We ran PBEsol on the point defect Sn_{P} (4-fold site) in AuKRbP (Amm2) (1 of 8 replaced) and found that its net spin moment of the cell is 0.988 μB and its largest spin moment on one atom is 0.127 μB.

When a (110)-oriented Sn4CuAu2 surface (C2/m) (thickness t = 11.6 Å) is calculated with HSE06, the work function is 4.25 eV.

We ran HSE06 on the point defect In_{Si} in ditantalum silicide (I4/mcm) (1 of 8 replaced) and found that its density of states within about 0.4 eV of the Fermi level is 0.448 states/eV per atom.

We ran PET-OMAD-S+D3(BJ) (machine-learned potential) on AgLuTe2 (P-421m) (remark: doubtful: it relaxed to a cell whose proportions differ from the given one's by over 8%) and found that its volume is 25.6 Å³/atom.

We ran PBEsol on a neutral O interstitial in CaAg2Cu9 (C2/m) (36-atom cell, from the pure elements) and found that its formation energy is -0.94 eV.

When the point defect Ge_{Al} in AlInTe3 (R3m) (1 of 7 replaced) is calculated with MACE-MPA-0 (machine-learned potential) (remark: doubtful: it includes the strain energy of another functional's geometry), the substitution energy is 0.53 eV.

We ran HISS on the point defect Ti_{Hf} in Pd2HfMg (Fm-3m) (1 of 8 replaced) and found that its density of states within about 0.4 eV of the Fermi level is 0.486 states/eV per atom.

When a (100)-oriented CuNiZrSi2 surface (I-4m2) (thickness t = 5.6 Å) is calculated with HISS+SOC, the density of states within about 0.2 eV of the Fermi level is 0.642 states/eV per atom.

We ran TM on the point defect Hg_{Ga} (4-fold site) in Al4Ga3ZnSr2 (P-4m2) (1 of 12 replaced) (remark: doubtful: it includes the strain energy of another functional's geometry) and found that its substitution energy is 0.30 eV.

We ran HSE06 on IrMg3O6 (R-3) (remark: not the ground state) and found that its theoretical widest gap near the Fermi level is 1.643 eV, its theoretical gap between filled and empty levels is 1.643 eV and its largest spin moment on one atom is 1.498 μB.

When the neutral point defect V_{Al} (7-fold site) in Al3Fe2Ca (Cmcm) (24-atom host supercell) is calculated with r2SCAN, the density of states within about 0.4 eV of the Fermi level is 0.587 states/eV per atom, the spin polarisation near the Fermi level is -23.12 %, the net spin moment of the cell is 16.75 μB and the largest spin moment on one atom is 2.501 μB.

We ran PBEsol on a (100)-oriented CdK2GeSe4 surface (I-42m) (thickness t = 4.0 Å) and found that its surface energy is 0.24 J/m2.

We ran HSE06 on AuNiSr2N (P4/mmm) and found that its density of states within about 0.4 eV of the Fermi level is 0.392 states/eV per atom.

We ran r2SCAN on a (10-10)-oriented Al6IrSi2 surface (P-62m) (thickness t = 17.3 Å) and found that its surface energy is 0.84 J/m2.

We ran PBEsol on BiSn2Au3 (P21/m) and found that its formation energy is -0.11 eV/atom.

We ran PBEsol on Fe substituting for Li in Li2O (Fm-3m) (1 in 32) and found that its net spin moment of the cell is 3 μB and its largest spin moment on one atom is 2.362 μB.

When the point defect O_{Se} (site 3 of 4) in 4H-niobium diselenide (1 of 24 replaced) is calculated with r2SCAN+D3(BJ), the substitution energy is -1.82 eV.

We ran PBEsol on a (010)-oriented gallium monoxide surface (Immm) (thickness t = 6.0 Å) and found that its electron affinity is 3.35 eV.

We ran HSE06 on the (100) surface of Nb2TiMoC4 (I-4m2) (4.4 Å film) and found that its theoretical band gap is 0.00 eV.

When α-titanium(III) chloride is calculated with rev-vdW-DF2, the lattice constant a is 5.952 Å, the lattice constant c is 17.43 Å, the density is 2.873 g/cm³, the mean distance to the nearest neighbour is 2.412 Å and the mean spacing of the layers is 5.811 Å. As measured, it has a = 6.122, c = 17.5 Å (α, hexagonal axes of rhombohedral cell) and a density of 2.66 g/cm³ (α, 293 K, pycnometry).

When the point defect Ga_{Si} (site 6 of 7) in Si7C3Ge4 (P1) (1 of 14 replaced) is calculated with LDA (remark: doubtful: it includes the strain energy of another functional's geometry), the substitution energy is -0.12 eV.

We ran PBEsol on a (11-20)-oriented Ca2AsI surface (R-3m) (thickness t = 8.7 Å) and found that its ionization potential is 3.88 eV.

When the (001) surface of Y6CoBr10 (P-1) (8.4 Å film) is calculated with optB88-vdW, the electron affinity is 3.86 eV.

We ran r2SCAN+rVV10 on CrNaF6 (Fm-3m) and found that its spin polarisation near the Fermi level is 100 % and its largest spin moment on one atom is 0.980 μB.